Formula  Symmetry  System  Theory  Remark  Result
TaN (tantalum(III) nitride)  P-62m  S_i migration, S sitting on an N site, N displaced, slowest direction, in-plane (001)  r2SCAN+rVV10 + harmonic transition-state theory on rescaled r2SCAN geometries and vibrations  not checked against measurements; the small cell strains the interstitial, raising its energy; the small cell strains the saddle, raising its energy; one saddle of the network is mostly a move of host atoms, with an assumed prefactor; a lower path may have been missed; most of the impurity would be trapped at vacancies, so a measured diffusivity would be lower  log10 of the diffusivity in m²/s (100 °C) -79.5; log10 of the diffusivity in m²/s (400 °C) -47.0; log10 of the diffusivity in m²/s (800 °C) -31.9; activation energy of diffusion (Arrhenius slope at 400 °C) 5.40 eV; log10 of the diffusion prefactor D0 in m²/s (400 °C) -6.5
amorphous CaMgSi2O6 network  -  one He atom, static, min.-energy site, 1 cell, d(center–nearest atom) = 2.59 Å in pristine glass, min. contact d(He···Ca) = 2.60 Å  r2SCAN+rVV10  a learned potential made the glass  harmonic wavenumber of the guest with the glass held still (highest mode) 260 cm-1; harmonic wavenumber of the guest with the glass held still (2nd highest mode) 250 cm-1; harmonic wavenumber of the guest with the glass held still (3rd highest mode) 140 cm-1
quartz (silicon(IV) oxide)  P3_221  P on the Si site complexed with a H interstitial defect, total spin moment of 1 μB in the +1 charge state and 0 μB in the 0 charge state, with a metastable structure in the +1 charge state  DFT-r2SCAN  one charge is never the lowest (negative U); other motions may carry the capture; one vibration describes it poorly; from an extrapolated curve; such barriers missed their lab check, and real ones can be far lower  Marcus capture barrier (electron capture at charge +1) 0.26 eV
a single Ta adatom on Ir(111) under 1.5% of biaxial tension  -  -  transition-state theory on r2SCAN+rVV10  not checked against measurements  rate per path of hopping in the easiest direction (25 °C) 260 s⁻¹; rate per path of hopping in the easiest direction (100 °C) 26000 s⁻¹; rate per path of hopping in the easiest direction (250 °C) 5.1e+06 s⁻¹; rate per path of hopping in the easiest direction (400 °C) 9.5e+07 s⁻¹